{"compound": "YbOCl", "space_group": "R-3m", "method": "r²SCAN+D3(BJ)", "remark": "doubtful: two programs disagree under rVV10; without LO-TO splitting", "highest phonon wavenumber at q = 0 (without LO–TO splitting) [1/cm]": 466}
{"compound": "ordered Ta₀.₅Nb₀.₅Pd₂", "space_group": "No. 12", "method": "DFT (r2SCAN)", "mean interatomic distance between niobium and its 12 nearest neighbouring atoms [Å]": 2.802}
{"compound": "SeOF2", "space_group": "P1", "method": "rVV10", "lowest Γ-point phonon frequency excluding acoustic modes (imaginary reported as negative) [1/cm]": 100.9}
{"compound": "TiTa₅", "space_group": "No. 10", "method": "DFT (PBEsol)", "calculated energy gap [eV]": 0.00}
{"compound": "In₃GaSe₃S", "space_group": "No. 8", "method": "r²SCAN+D3(BJ)", "shortest Ga–X distance (X in the first shell) [Å]": 2.455, "longest Ga bond length in the first coordination shell [Å]": 2.637}
{"compound": "SrCuGa", "space_group": "P63/mmc", "method": "DFT (PBEsol)", "lowest Γ-point phonon frequency excluding acoustic modes (imaginary reported as negative) [1/cm]": 73.64, "ρab (phonon-limited, 300 K) [μΩ cm]": 18.21, "phonon-limited resistivity along the c axis at 300 K [μΩ cm]": 31.48, "λe-ph": 0.537, "mean free path le of conduction electrons at 300 K [nm]": 5.246}
{"compound": "PdAl₂", "space_group": "No. 225", "method": "MEAM (force field)", "lowest Γ-point phonon frequency excluding acoustic modes (imaginary reported as negative) [1/cm]": 223.2}
{"compound": "MgHg₂ZnS₄", "space_group": "No. 121", "method": "WC", "remark": "doubtful: it includes the strain energy of another functional's geometry", "formation energy from the elements [eV/atom]": -0.66}